Calculated properties

MnPt<sub>4</sub>Zn<sub>3</sub> in No. 139 | r2SCAN, with faces that a learned potential relaxed and DFT didn't | formation energy of a 5 nm particle, from slabs that a learned potential relaxed and DFT didn't -0.436 eV per atom
Rb2SnAs2Se6 in P-3 | vdW-DF3-opt2 | density 4.52 g/cm³ | energy above competing phases -2 meV/atom
Ti<sub>5</sub>Te<sub>8</sub> in No. 12, treated as non-magnetic | r2SCAN | formation energy -0.8 eV per atom
Rh<sub>2</sub>Pt<sub>7</sub> in No. 162 | r2SCAN | formation energy 0.0 eV per atom